Within PBE, hexagonal B2 C2 Cd3 Ge3 (P-6m2) is found to have a DOS within ~0.2 eV of EF of 0.339 states/eV per atom.
Within rigid-ion Morse (force field), rhombohedral Ni2 O6 Ti1 Zr1 (R3) is found to have a wavenumber of the lowest-lying optical phonon at the Brillouin zone centre (negative if imaginary) of 158.3 1/cm.
tetragonal Nb1 P1 (I41md) (+2.25% equibiaxial strain in (001)) was studied in PET-OMat-S (machine-learned potential), where its strain energy per atom equals 17.26 meV per atom and its half-trace of the in-plane stress tensor (compression negative) equals 7.415 GPa.
Within vdW-DF-C09, WMo3S8 (Cm) (remark: doubtful: it includes the strain energy of another functional's geometry) is found to have a ΔEf of -1.17 eV/atom.